First-principles data

orthorhombic Sr2Ag3 [Cmcm] was studied in r²SCAN, where its elastic stiffness C44 equals 16.6 GPa, its elastic stiffness C55 equals 19.7 GPa and its elastic stiffness C66 equals 15.5 GPa.

Ba2NiPt4Sb3 [P-4m2] was studied in r²SCAN, where its max. atomic-sphere spin moment ms equals 1.01 Bohr magnetons.

orthorhombic Cr3CAs [Cmcm] was studied in r²SCAN, where its mean Cr Bader volume equals 10.5 Å³, its mean C Bader volume equals 11.1 Å³ and its mean As Bader volume equals 20.4 Å³.

CuN2F2 [C2/m] was studied in r2SCAN+rVV10 shifted to the HSE06 gap, where its refractive index at 589 nm nearly normal to the bc plane equals 1.44, its refractive index along the b axis at 589 nm equals 1.50 and its RI at 589 nm (9° from the c axis) equals 1.52.

Within r²SCAN, tetragonal magnesium hydride is found to have a me* of 0.51 m0.

Within r²SCAN, orthorhombic Y2Pt4Ga5 [Fmmm] (remark: metallic, and in good metals electrons carry most of the heat) is found to have a ratio of bulk modulus to shear modulus of 2.49, a longitudinal speed of sound of 4.42 km s⁻¹, a shear wave velocity of 2.26 km s⁻¹, a Debye-averaged speed of sound of 2.53 km s⁻¹, a Debye characteristic temperature of 286 K and a minimum phonon thermal conductivity of 0.72 W m⁻¹ K⁻¹.

trigonal TlU(PO4)2 [P-3m1] was studied in r2SCAN+U, where its mn* parallel to the (001) plane equals 2.8 m0.

La5Pt2Ag [I4/mcm] was studied in r²SCAN, where its μ0M equals 0.060 T and its DOS spin polarization at EF equals -1 %.